Calculated properties

| compound | space group | method | remark | result |
|---|---|---|---|---|
| Al3ScO6 | Cm, no. 8 | r²SCAN | - | calculated density 3.59 g/cm^3; decomposition energy (negative if stable) 59 meV atom⁻¹; energy of cohesion 6.57 eV atom⁻¹ |
| NbPbS2 | P-6m2, no. 187 | r²SCAN | - | E_form -1.0 eV atom⁻¹ |
| hexagonal delafossite ScCuO2 | - | r²SCAN | - | E_form -2.6 eV atom⁻¹ |
| PbGe2S3 | Ama2, no. 40 | vdW-DF3-opt2 | - | net magnetization 0.0 Bohr magnetons per atom |
| Cs2S2O7 | P1 | GGA-PBEsol | - | E_form -1.8 eV atom⁻¹ |
| Sn17In2 | R3, no. 146 | r2SCAN+rVV10 | - | calculated density 5.65 g/cm^3; decomposition energy (negative if stable) 30 meV atom⁻¹; energy of cohesion 3.35 eV atom⁻¹; density of states at the Fermi energy 0.26 per eV per atom |
| SrInSn | P63mc | HSE | - | mean atomic volume 32 Å³/atom |
| RuNaAs | P4/nmm, no. 129 | GGA-PBEsol | - | resistivity ρ at 300 K 23 μΩ cm |
| Cu3LaPO | P4/nmm, no. 129 | r2SCAN+rVV10 | - | calculated density 6.91 g/cm^3; decomposition energy (negative if stable) 17 meV atom⁻¹; energy of cohesion 5.16 eV atom⁻¹; density of states at the Fermi energy 0.29 per eV per atom |
| TaTiInO6 | P4_2nm, no. 102 | r²SCAN | without LO-TO splitting | highest optical phonon frequency at Γ 836 cm⁻¹ |
| Li2AgH2 | I4/mmm | r²SCAN | - | calculated density 4.12 g/cm^3; decomposition energy (negative if stable) 149 meV atom⁻¹; energy of cohesion 2.37 eV atom⁻¹; density of states at the Fermi energy 0.13 per eV per atom |
| TaNaSe2 | P6_3/mmc, no. 194 | r²SCAN | - | net magnetization 0.0 Bohr magnetons per atom |